Computed values

r2SCAN+rVV10 predicts that a shorted capacitor of polar (Pca21) Hf0.5Zr0.5O2 (001) between O-ended IrO2(100) electrodes (8 cation planes thick, ordered alloy, rutile IrO2 strained to fit the film, abrupt single-domain model, polarization counted from cubic fluorite, with 1/2 O added and 1/2 H added for each outermost cation at its top interface, polarized away from the top interface, at the interface that the polarization points away from) (remark: not checked against measurements; the film reconstructed here) has a surface density of contacts between the film's O and the electrode's Ir of 7.6 per nm², a minimum O(film)–Ir(electrode) interatomic distance d_min of 1.95 Å, a mean separation of film O and electrode Ir atoms in contact across the interface of 1.99 Å, a surface density of contacts between the film's Hf and the electrode's O of 3.8 per nm², a minimum Hf(film)–O(electrode) interatomic distance d_min of 2.18 Å and a mean separation of film Hf and electrode O atoms in contact across the interface of 2.45 Å.